According to HSE06 hybrid DFT, a Fe-for-Sn substitution in rutile SnO2 [P42/mnm] (charge -1, spin 5/2, about D2h symmetry, nucleus: Sn with 6 O at 2.06 to 2.07 Å, 5.86 Å from the atom with the most spin, mean of 4 alike) (remark: the isotropic part lacks core polarization) has a principal ¹¹⁹Sn hyperfine value (smallest in size) of 0.43 MHz, a principal ¹¹⁹Sn hyperfine value (middle in size) of 0.81 MHz and a principal ¹¹⁹Sn hyperfine value (largest in size) of 0.87 MHz.
According to HSE06 hybrid DFT, a substitutional Ga impurity complexed with a substitutional Sn impurity in Si (charge 0, spin 1/2, about C3v symmetry, nucleus: Sn with 3 Si at 2.53 Å and 1 Ga at 2.66 Å, part of the defect and with the most spin) (remark: probably depends on the cell's size; the isotropic part lacks core polarization) has a principal ¹¹⁹Sn hyperfine value (smallest in size) of 56.6 MHz, a principal ¹¹⁹Sn hyperfine value (middle in size) of 56.6 MHz and a principal ¹¹⁹Sn hyperfine value (largest in size) of -614 MHz.